Simulation summary

cubic O₃Y₂ (space group #206), Si at the Y position, charge +2, C1 but nearly C2 symmetry, local vibrational mode: the 2nd highest of 4 / r2SCAN meta-GGA / KE(defect Si)/KE(mode): 0.38 / fractional contribution to the mode's kinetic energy from the larger contributor of 2 oxygen atoms 1.69 Å from the defect's silicon: 0.32 / fractional contribution to the mode's kinetic energy from the smaller contributor of 2 oxygen atoms 1.69 Å from the defect's silicon: 0.15 / fractional contribution to the mode's kinetic energy from the larger contributor of 2 oxygen atoms 1.68 Å from the defect's silicon: 0.06 / fractional contribution to the mode's kinetic energy from the smaller contributor of 2 oxygen atoms 1.68 Å from the defect's silicon: 0.03 / vibration angle of the defect's Si atom from a ⟨110⟩ direction: 14 deg
α-Ge, substitutional P atom neighboring a substitutional Sn atom, at the measured lattice, charge +1, C3v symmetry, local vibrational mode: the highest of 2, 2-fold degenerate / r2SCAN meta-GGA / KE(defect P)/KE(mode): 0.78 / kinetic energy fraction of the mode localised on the largest contributor of the 3 Ge neighbours at 2.41 Å from the defect P: 0.07 / fraction of the mode's kinetic energy on a Ge atom 2.41 Å from the defect's P atom (2nd largest fraction among 3 such atoms): 0.06 / 3rd largest fractional contribution to the mode kinetic energy among the 3 Ge neighbors 2.41 Å away from the P of the defect: 0.06
HfO₄Zr (space group #7), Al at the Hf position neighboring C at the O position, polar orthorhombic phase, Hf and Zr in alternate (001) planes, charge 0, at a 3-fold site of O, C1 symmetry, local vibrational mode: the highest of 2, shared by the defect's C and Al / r2SCAN meta-GGA / KE(defect C)/KE(mode): 0.59 / KE(defect Al)/KE(mode): 0.24 / mode kinetic energy fraction on O at 1.77 Å from the defect's Al: 0.06 / mode kinetic energy fraction on O at 1.49 Å from the defect's C: 0.04
hexagonal GaN, B at the Ga position neighboring O at the N position, charge +1, Cs symmetry, local vibrational mode: the 9th highest of 10, in a phonon gap / r2SCAN meta-GGA / mode kinetic energy fraction on N at 1.54 Å from the defect's B: 0.29 / KE(defect B)/KE(mode): 0.21 / fractional contribution to the mode's kinetic energy from the larger contributor of 2 nitrogen atoms 1.53 Å from the defect's boron: 0.16 / fractional contribution to the mode's kinetic energy from the smaller contributor of 2 nitrogen atoms 1.53 Å from the defect's boron: 0.16 / vibration angle of the defect's B atom with respect to the c-axis: 55 deg
wurtzite OZn, Na at the Zn position neighboring Li in an interstitial position, charge 0, Cs symmetry, local vibrational mode: the 2nd highest of 2 / r2SCAN meta-GGA (remark: the structure may be metastable in r2SCAN; may lie within the host's longitudinal optical band) / fractional contribution to the mode's kinetic energy from the larger contributor of 2 oxygen atoms 1.86 Å from the defect's lithium: 0.25 / fractional contribution to the mode's kinetic energy from the smaller contributor of 2 oxygen atoms 1.86 Å from the defect's lithium: 0.25 / KE(defect Li)/KE(mode): 0.16
alpha-Al₂O₃ (space group #167), C at the O position neighboring Hf at the Al position, charge 0, C1 symmetry, local vibrational mode: the only one / r2SCAN meta-GGA / KE(defect C)/KE(mode): 0.76 / mode kinetic energy fraction on Al at 1.91 Å from the defect's C: 0.07 / mode kinetic energy fraction on Al at 1.93 Å from the defect's C: 0.02 / vibration angle of the defect's C atom with respect to the c-axis: 42 deg
HfO2 (space group Pca21), Ti on Hf's site next to interstitial H, charge -3, C1 symmetry, local vibrational mode: the highest of 3 / r2SCAN meta-GGA / KE(defect H)/KE(mode): 0.98
monoclinic GaInO₄Zn (space group #10), Al at the Ga position neighboring a native O interstitial, Ga and Zn ordered in rows, charge -2, C1 symmetry, local vibrational mode: the 2nd highest of 3 found about its light atoms / r2SCAN meta-GGA (remark: the structure may be metastable in r2SCAN; may lie within the host's longitudinal optical band) / mode kinetic energy fraction on O at 1.80 Å from the defect's Al: 0.28 / KE(defect Al)/KE(mode): 0.22 / mode kinetic energy fraction on O at 1.82 Å from the defect's Al: 0.10